DFT results

CH$_3$C(NH)NH$_2$* on Co(0001) by detailed balance with unit sticking on optB88-vdW//rev-vdW-DF2 (remark: the same calculation in rev-vdW-DF2 missed its lab check on binding energies) → log10 of the thermal desorption rate constant k$_{des}$ in s⁻¹ at 200 °C 3.7, log10 of the thermal desorption rate constant k$_{des}$ in s⁻¹ at 300 °C 6.3, log10 of the thermal desorption rate constant k$_{des}$ in s⁻¹ at 400 °C 8.1
Cu(P(CH3)3)(acac) adsorbed on Cu(111), acac: acetylacetonate by detailed balance with unit sticking on r2SCAN+rVV10//rev-vdW-DF2 (remark: the same calculation in rev-vdW-DF2 missed its lab check on binding energies) → log10 of the thermal desorption rate constant k$_{des}$ in s⁻¹ at 200 °C -6.2, log10 of the thermal desorption rate constant k$_{des}$ in s⁻¹ at 300 °C -2.0, log10 of the thermal desorption rate constant k$_{des}$ in s⁻¹ at 400 °C 1.0
CH$_3$CH$_2$OH* on Mo(110) by detailed balance with unit sticking on optB88-vdW//rev-vdW-DF2 (remark: the same calculation in rev-vdW-DF2 missed its lab check on binding energies) → log10 of the thermal desorption rate constant k$_{des}$ in s⁻¹ at 200 °C 7.1, log10 of the thermal desorption rate constant k$_{des}$ in s⁻¹ at 300 °C 8.7, log10 of the thermal desorption rate constant k$_{des}$ in s⁻¹ at 400 °C 9.8
IrO$_3$* on Ir(211) by detailed balance with unit sticking on optB88-vdW//rev-vdW-DF2 (remark: the same calculation in rev-vdW-DF2 missed its lab check on binding energies) → log10 of the thermal desorption rate constant k$_{des}$ in s⁻¹ at 200 °C -27.8, log10 of the thermal desorption rate constant k$_{des}$ in s⁻¹ at 300 °C -19.8, log10 of the thermal desorption rate constant k$_{des}$ in s⁻¹ at 400 °C -14.3
CH3C(CH2)NH2 adsorbed on Ni/Si-terminated NiSi(111) by detailed balance with unit sticking on optB88-vdW//rev-vdW-DF2 (remark: the same calculation in rev-vdW-DF2 missed its lab check on binding energies) → log10 of the thermal desorption rate constant k$_{des}$ in s⁻¹ at 200 °C -4.1, log10 of the thermal desorption rate constant k$_{des}$ in s⁻¹ at 300 °C -0.1, log10 of the thermal desorption rate constant k$_{des}$ in s⁻¹ at 400 °C 2.8
SiCl2 adsorbed on Si/Ti-terminated C54-TiSi2(131) (axes a < b < c) by detailed balance with unit sticking on r2SCAN+rVV10//rev-vdW-DF2 (remark: the same calculation in rev-vdW-DF2 missed its lab check on binding energies; some starts fell apart, so it may be short-lived) → log10 of the thermal desorption rate constant k$_{des}$ in s⁻¹ at 200 °C -23.0, log10 of the thermal desorption rate constant k$_{des}$ in s⁻¹ at 300 °C -16.0, log10 of the thermal desorption rate constant k$_{des}$ in s⁻¹ at 400 °C -11.1
CH3I adsorbed on Ru(0001) by detailed balance with unit sticking on optB88-vdW//rev-vdW-DF2 (remark: the same calculation in rev-vdW-DF2 missed its lab check on binding energies) → log10 of the thermal desorption rate constant k$_{des}$ in s⁻¹ at 200 °C 2.4, log10 of the thermal desorption rate constant k$_{des}$ in s⁻¹ at 300 °C 4.6, log10 of the thermal desorption rate constant k$_{des}$ in s⁻¹ at 400 °C 6.0
atomic I on Ni(111) by detailed balance with unit sticking on optB88-vdW//rev-vdW-DF2 (remark: the same calculation in rev-vdW-DF2 missed its lab check on binding energies) → log10 of the thermal desorption rate constant k$_{des}$ in s⁻¹ at 200 °C -18.9, log10 of the thermal desorption rate constant k$_{des}$ in s⁻¹ at 300 °C -13.2, log10 of the thermal desorption rate constant k$_{des}$ in s⁻¹ at 400 °C -9.1
AlH2Cl adsorbed on Al/Ni-terminated NiAl(110) by detailed balance with unit sticking on rev-vdW-DF2 (remark: this method missed its lab check on binding energies) → log10 of the thermal desorption rate constant k$_{des}$ in s⁻¹ at 200 °C -3.4, log10 of the thermal desorption rate constant k$_{des}$ in s⁻¹ at 300 °C 0.1, log10 of the thermal desorption rate constant k$_{des}$ in s⁻¹ at 400 °C 2.5
Ni(EtCp)2 adsorbed on Ni-terminated δ-Ni2Si(100) (axes b < a < c) by detailed balance with unit sticking on r2SCAN+rVV10//rev-vdW-DF2 (remark: the same calculation in rev-vdW-DF2 missed its lab check on binding energies) → log10 of the thermal desorption rate constant k$_{des}$ in s⁻¹ at 200 °C -1.2, log10 of the thermal desorption rate constant k$_{des}$ in s⁻¹ at 300 °C 2.4, log10 of the thermal desorption rate constant k$_{des}$ in s⁻¹ at 400 °C 5.0
CH(SiH$_3$)CHCHCHCH ring adsorbed on the silicon-terminated (10$\bar{1}$1) face of hexagonal MoSi$_2$ by detailed balance with unit sticking on optB88-vdW//rev-vdW-DF2 (remark: the same calculation in rev-vdW-DF2 missed its lab check on binding energies) → log10 of the thermal desorption rate constant k$_{des}$ in s⁻¹ at 200 °C 5.7, log10 of the thermal desorption rate constant k$_{des}$ in s⁻¹ at 300 °C 7.8, log10 of the thermal desorption rate constant k$_{des}$ in s⁻¹ at 400 °C 9.3
adsorbed HBr on Al-terminated Al$_3$Ti(110) by detailed balance with unit sticking on optB88-vdW//rev-vdW-DF2 (remark: the same calculation in rev-vdW-DF2 missed its lab check on binding energies) → log10 of the thermal desorption rate constant k$_{des}$ in s⁻¹ at 200 °C 11.2, log10 of the thermal desorption rate constant k$_{des}$ in s⁻¹ at 300 °C 11.7, log10 of the thermal desorption rate constant k$_{des}$ in s⁻¹ at 400 °C 12.0
adsorbed TaI$_4$ on Al-terminated Al$_3$Ta(110) by detailed balance with unit sticking on rev-vdW-DF2 (remark: this method missed its lab check on binding energies) → log10 of the thermal desorption rate constant k$_{des}$ in s⁻¹ at 200 °C -19.4, log10 of the thermal desorption rate constant k$_{des}$ in s⁻¹ at 300 °C -12.9, log10 of the thermal desorption rate constant k$_{des}$ in s⁻¹ at 400 °C -8.4
adsorbed SiI$_3$CH$_3$ on Si-terminated Mo$_3$Si(110) by detailed balance with unit sticking on r2SCAN+rVV10//rev-vdW-DF2 (remark: the same calculation in rev-vdW-DF2 missed its lab check on binding energies) → log10 of the thermal desorption rate constant k$_{des}$ in s⁻¹ at 200 °C -4.1, log10 of the thermal desorption rate constant k$_{des}$ in s⁻¹ at 300 °C -0.4, log10 of the thermal desorption rate constant k$_{des}$ in s⁻¹ at 400 °C 2.2
Al(Me-amd)(C$_2$H$_5$)$_2$ on CoAl(110), mixed Al/Co termination, Me-amd: N,N'-dimethylacetamidinate by detailed balance with unit sticking on rev-vdW-DF2 (remark: this method missed its lab check on binding energies) → log10 of the thermal desorption rate constant k$_{des}$ in s⁻¹ at 200 °C 1.2, log10 of the thermal desorption rate constant k$_{des}$ in s⁻¹ at 300 °C 4.7, log10 of the thermal desorption rate constant k$_{des}$ in s⁻¹ at 400 °C 7.2
CH3CHCH2 adsorbed on Si-terminated tetragonal WSi2(112) by detailed balance with unit sticking on optB88-vdW//rev-vdW-DF2 (remark: the same calculation in rev-vdW-DF2 missed its lab check on binding energies) → log10 of the thermal desorption rate constant k$_{des}$ in s⁻¹ at 200 °C 4.5, log10 of the thermal desorption rate constant k$_{des}$ in s⁻¹ at 300 °C 6.8, log10 of the thermal desorption rate constant k$_{des}$ in s⁻¹ at 400 °C 8.4